Nb3V2Cr (space group Cmmm, no. 65) | HSEsol (remark: doubtful: the cell and its end members may not have kept one structure) | energy of mixing from V5Cr and Nb5Cr in the Cmmm structure 30.10 meV/atom